At the r2SCAN level, the (101) surface of Ti2Pt2AlSb [I-42d] (ending in TiSb over Pt, from the bulk band edges) shows an ionization potential of 4.57 eV.
According to HSE06, S_Hg in cubic ordered Mg0.75Hg0.25S [P-43m, cubic] has a trap level E_t − E_v (0/-) of 2.12 eV, a trap depth E_c − E_t (0/-) of 0.86 eV, a trap level E_t − E_v (-/2-) of 2.29 eV and a trap depth E_c − E_t (-/2-) of 0.69 eV.
According to r2SCAN with HSE06 band edges, Cl_O in trigonal AlSiO3 [P-31m, trigonal] has a zero-phonon line for hole capture in charge state 0 of 4.45 eV, a reorganization energy for hole capture by the q = 0 defect of 1.88 eV, a mean energy of the phonons coupled to hole capture by a centre of charge 0 of 60 meV, a lower bound to the Huang-Rhys S factor for hole capture at a centre in charge state 0 of 31.3, a classical activation barrier to radiationless hole capture at a centre of charge 0 of 0.87 eV and a free-to-bound emission peak (radiative hole capture, initial q = 0) of 2.56 eV.
According to r2SCAN, the (10-10) surface of SrAs2O6 [P-31m] (ending in 2 O over As) has a γ_surf of 0.96 J/m2.
According to r2SCAN, neutral V_O in rhombohedral Ag2Ta4O11 [R-3c, rhombohedral] (O-rich growth conditions, 12c site at fractional coordinates (0, 0, 0.09)) has a formation energy E_f of 4.77 eV.
At the r2SCAN level, Cu3PSe3S [Cm] shows a formation enthalpy of -0.24 eV/atom.
According to r2SCAN, the (110) surface of Mg2RhZn [Cmcm] (ending in 2 Zn over Mg) has a WF of 4.10 eV.
According to PBE0, Al on Si's site next to Al on Si's site in ZrSiO4 [I41/amd] (remark: the host may rearrange around Al_Si–Al_Si(+1)) has a trap level E_t − E_v (+/0) of 0.81 eV.
According to r2SCAN, the (010) facet of orthorhombic Ba2RhPdIn6 [Immm, orthorhombic] (2 In termination above Ba2RhPdIn2) has a shift of the outer In atoms toward the vacuum, relative to the slab midplane of -0.10 Å.
At the r2SCAN level, neutral V_Ca in rhombohedral calcium zirconium phosphate (CaZr4(PO4)6) [R-3, rhombohedral] (Ca-rich limit) shows an unrelaxed formation energy E_f of 11.41 eV and a net moment change of 2 Bohr magnetons.
At the r2SCAN level, tetragonal Ti3MnFe2 [P4/mmm, tetragonal] shows a total magnetic moment per atom of 0.10 Bohr magnetons per atom.
At the HSE06 level, Se_S-Re_Mo in molybdenite (molybdenum disulfide) [P63/mmc, hexagonal] shows a trap level E_t − E_v (+/0) of 1.00 eV, a trap depth E_c − E_t (+/0) of 0.43 eV, a trap level E_t − E_v (0/-) of 1.42 eV and a trap depth E_c − E_t (0/-) of 0.02 eV.
At the r2SCAN+rVV10 level, chalcopyrite CdGeAs2 [I-42d] shows a volume per atom of 24.9 Å³ per atom.
According to r2SCAN with HSE06 band edges, O vacancy in Li2CaGeO4 [I-42m] (remark: further charges may be stable) has a trap level E_t − E_v (2+/+) of 2.14 eV, a trap depth E_c − E_t (2+/+) of 4.03 eV, a trap level E_t − E_v (+/0) of 2.50 eV and a trap depth E_c − E_t (+/0) of 3.68 eV.
According to r2SCAN with HSE06 band edges, As_Ge in tetragonal germanium disulfide (GeS2) [I-42d, tetragonal] has a free-to-bound emission linewidth at room temperature (electron capture in charge state +1) of 0.51 eV.
According to r2SCAN, a substitutionally disordered alloy of CoAl1−xGax (x = 0.5) [Pm-3m, cubic] has a mean Co–Al NN distance of 2.46 Å and a mean Co–Ga NN distance of 2.46 Å.
At the r2SCAN level, the (010) facet of orthorhombic Ca2Cu5Al5 [Pmmm, orthorhombic] (CaCu2Al termination above 2 Al and, on the other side, 2 Al termination above CaCu3) shows a mean specific surface energy of 1.37 J/m2 and an isotropic part of the mean tensile surface stress of 0.5 N/m.
According to r2SCAN with HSE06 band edges, H_i in monoclinic Cs5BiMo4O16 [C2/c, monoclinic] (growth conditions giving the lowest defect formation energy) has a formation energy at the VBM for charge state +1 of -2.05 eV, a formation energy at the VBM for charge state 0 of 1.01 eV and a formation energy at the VBM for charge state -1 of 5.29 eV.
According to r2SCAN+U, the (010) facet of monoclinic LaMn4O(BO3)3 [Cm, monoclinic] (O termination above B, from the bulk band edges) has an ionization potential of 6.71 eV.
According to r2SCAN, the (100) facet of orthorhombic CaMgAg [Pnma, orthorhombic] (Ag termination above Mg) has a γ_surf of 0.87 J/m2.
At the r2SCAN with HSE06 band edges level, P_Si in triclinic Rb2Li2SiO4 [P-1, triclinic] (remark: further charges may be stable) shows a trap level E_t − E_v (+/-) of 5.18 eV and a trap depth E_c − E_t (+/-) of 0.55 eV.
According to HSE06, Li_Mg in trigonal ordered Mg0.5Hg0.5Se [P3m1, trigonal] has a trap level E_t − E_v (0/-) of 0.06 eV and a trap depth E_c − E_t (0/-) of 1.08 eV.
According to r2SCAN, the (10-11) facet of hexagonal BaNbS3 [P63/mmc, hexagonal] (half a plane of S termination above Nb and, on the other side, half a plane of S termination above BaS) has a mean specific surface energy of 0.49 J/m2 and an isotropic part of the mean tensile surface stress of 0.6 N/m.
At the r2SCAN with HSE06 band edges level, Sr_Ag in tetragonal AgZn2GaO4 [I-42m, tetragonal] (Δμ from equilibrium with the host's decomposition products) (remark: further charges may be stable) shows a formation energy with the Fermi level at midgap of 0.19 eV.
At the r2SCAN level, the (100) facet of orthorhombic zirconium diphosphide (ZrP2) [Pnma, orthorhombic] (2 P termination above Zr) shows a WF of 4.32 eV.
At the r2SCAN level, the (104) facet of tetragonal MnFe3Si8 [P4/mmm, tetragonal] (4 Si termination above MnFe3) shows a shift of the outer Si atoms toward the vacuum, relative to the slab midplane of -0.11 Å.
According to r2SCAN+U, the (10-1) surface of KMnHP3O10 [C2/c] (ending in O (out of PO) over P (out of PO) and 2 O) has a tensile surface stress τ averaged over in-plane directions of 1.2 N/m.
At the r2SCAN+rVV10 level, monoclinic CuTaS3 [P21/m, monoclinic] shows a formation enthalpy of -0.86 eV/atom.
According to HSE06, the (100) facet of cubic Na3SbO3 [I-43m, cubic] (Na termination above 2 Na, from the bulk band edges) has a CBM depth below vacuum of 0.58 eV.
At the r2SCAN level, the (103) facet of α-ThSi2-type lanthanum digermanide (Ge termination above LaGe) shows a γ_surf of 0.65 J/m2.
At the r2SCAN+rVV10 with HSE06 band edges level, interstitial H in ZnBeTe2 [Pmn21] shows a trap level E_t − E_v (+/-) of 0.43 eV and a trap depth E_c − E_t (+/-) of 2.14 eV.
At the r2SCAN+rVV10 level, monoclinic ordered Sn0.5Ge0.5Te [Pm, monoclinic] shows a volume per atom of 30.1 Å³ per atom.